{"formula": "N1 Zr1", "sg": "Fm-3m", "case": "in tension along [111], other stresses relaxed", "xc": "DFT (r2SCAN)", "length of the most stretched Zr–N bond at 0% tensile strain [Å]": 2.293, "length of the most stretched Zr–N bond at 1% tensile strain [Å]": 2.296, "length of the most stretched Zr–N bond at 2.5% tensile strain [Å]": 2.302, "length of the most stretched Zr–N bond at 5% tensile strain [Å]": 2.312, "length of the most stretched Zr–N bond at 7.5% tensile strain [Å]": 2.323, "length of the most stretched Zr–N bond at 10% tensile strain [Å]": 2.337}